Simulation summary

formula	symmetry	case	theory	remark	result
alpha-quartz SiO2	P3221	Pb_Si, dopant-favourable growth limit, (Δμ_Pb, Δμ_Si) = (-1.69, -6.86) eV with respect to the elements	r2SCAN with HSE06 band edges	not converged with the cell's size; not checked against measurements	charge-state 0 formation energy (E_F at the VB maximum) 2.79 eV; charge-state -1 formation energy (E_F at the VB maximum) 7.43 eV; charge-state -2 formation energy (E_F at the VB maximum) 12.35 eV; formation energy (E_F = E_g/2) 2.79 eV
added oxygen atom in amorphous TiSi	-	in one cell, at the most stable site, with nearby atoms Ti 2.02, Ti 2.03, Ti 2.10, Ti 2.17, Ti 2.23 Å away, without zero-point energy	RPBE on rescaled r2SCAN geometries	not checked against measurements; a site's energy may be too low, if the glass itself settled; a learned potential made the glass	energy change per atom on dissolving from triplet O2 gas into the most stable site -3.27 eV
the reaction Ni(CH2CHCH2)2* → Ni(CH2CHCH2)(CH2CHCH)* + H* on Ni(111)	-	-	harmonic transition-state theory on rev-vdW-DF2	this method missed its lab check on barriers; it probably has a faster way to split	log10(k_f/s⁻¹) at 200 °C 9.0; log10(k_f/s⁻¹) at 300 °C 9.7; log10(k_f/s⁻¹) at 400 °C 10.3; log10(k_rev/s⁻¹) at 300 °C, per site at unit coverages 4.5; log10 of the reactive uptake coefficient per gas-surface collision at T = 300 °C 0.0
CN* → C* + N* on Ru(10-11)	-	-	rev-vdW-DF2	this method missed its lab check	reaction barrier measured from the adsorbed reactant 1.18 eV